compound, space group, theory, minimum germanium–oxygen bond distance d_min [Å], minimum aluminum–oxygen bond distance d_min [Å], minimum magnesium–oxygen bond distance d_min [Å]
MgAl2GeO6, C2/c, r²SCAN, 1.74, 1.76, 2.13